Calculated properties

crystal; symmetry; theory; remark; formation energy [eV per atom]
α-NaFeO2-type SrHfN2; R-3m; PBEsol; -; -1.56
ScPtAs; F-43m; TM; -; -1.04
calcium zinc telluride CaZn4Te5; I-4m2, #119; PET-OMAD-S (machine-learned potential); -; -0.56
Br5Rb2STa; I4mm, #107; rev-vdW-DF2; -; -1.61
Cu3In3S5Se; P31m, #157; SOGGA; -; -0.39
Hf2Nb3Pd3Ti3Zr; Cmm2, #35; optPBE-vdW; -; -0.34
Ca2Cl2HgO2; C2/m, #12; r2SCAN+D3(BJ); doubtful: it includes the strain energy of another functional's geometry; -2.36
BaCdPb intermetallic; P63/mmc, #194; PBEsol; -; -0.47
barium lanthanum tantalum oxide Ba2LaTaO6; C2/m, #12; r2SCAN+D3(BJ); doubtful: it includes the strain energy of another functional's geometry; -3.42
sodium thallium bismuth iodide Na2TlBiI6; R3, #146; PBEsol+D3(BJ); doubtful: it includes the strain energy of another functional's geometry; -1.10
V2ZnN; P63/mmc; SG4; -; -0.76
IrCuPt4 intermetallic; I422, #97; HSE06; doubtful: it includes the strain energy of another functional's geometry; 0.26
InTlBi2; I-42d; HSE06; -; 0.05
IrPTe; Pca21, #29; r2SCAN; -; -0.58
Ga4AlP4As; Imm2; WC; doubtful: it includes the strain energy of another functional's geometry; -0.42
GeLa4PTe2; P2/m, #10; PBEsol; -; -1.47
MgVRu2 intermetallic; P4/mmm, #123; rSCAN; doubtful: it includes the strain energy of another functional's geometry; -0.27
lanthanum hafnium niobium oxide LaHf2NbO8; I-4, #82; HSE06; -; -3.34
In2Al2PSb3; P3m1; HSE06; -; -0.27
ordered Mg0.5Cd0.5S; P-4m2, #115; RPA@r2SCAN; -; -1.31
KS2Sb; P-3m1, #164; LDA; -; -0.80
C2MoN2Zr3; P-6m2, #187; r2SCAN; -; -1.19
rubidium zinc antimonide RbZnSb; P-6m2, #187; LDA; -; -0.38
YAuSi; P63mc; rSCAN; -; -0.92